DFT results

Within r²SCAN+rVV10//rev-vdW-DF2, the reaction iPr-amd* → CH3CH(CH3)NC(CH2)NCH(CH3)CH3* + H* on Ni/Si-terminated NiSi(111) (iPr-amd: N,N'-diisopropylacetamidinate) (remark: the same calculation in rev-vdW-DF2 missed its lab check) is found to have an ETS − EIS, with the adsorbed reactant as initial state of 1.40 eV. gaseous AlCl(OH2) (name: aquachloroaluminium) was studied in ωB97M-V//ωB97X-D3(BJ) (remark: not checked against measurements), where its vertical ionization potential equals 8.44 eV, its IP_ad equals 7.71 eV, its AEA (anion consists of loosely bound fragments) equals 0.07 eV and its vertical photodetachment energy of the anion (loosely associated fragments) equals 0.51 eV. Within binary-encounter-Bethe (BEB) theory on Hartree-Fock orbitals with an ωB97M-V threshold, gaseous CrS3 (name: chromium trisulfide) (remark: not checked against measurements; its ionization threshold is unsure; Hartree-Fock's electronic state may differ from DFT's; spin-contaminated) is found to have a peak value of the total electron ionisation cross-section Q_ion of 12.6 Å² and an electron energy E_max at peak ionization cross section of 68 eV. Te_O in m-ZrO₂ (4-fold Zr-coordinated O site, mean distance 2.21 Å, total magnetic moment 1 μB for q = +3 and 0 μB for q = +2, metastable configuration for q = +2) was studied in DFT (r2SCAN) (remark: it has rearranged away from the named sites; one charge is never the lowest (negative U); such barriers missed their lab check, and real ones can be far lower), where its Eb (Marcus), electron capture, q = +3 equals 0.37 eV.